## gaseous Sr(guan)2, guan: N,N'-diisopropyl-2-dimethylamidoguanidinato
PBE0-D3(BJ) results
shortest Sr-N distance (centre to ligand): 2.475 Å
longest Sr-N distance (centre to ligand): 2.501 Å
intrinsic atomic orbital charge on the central Sr: 1.79 e
Bader charge on the central Sr: 1.62 e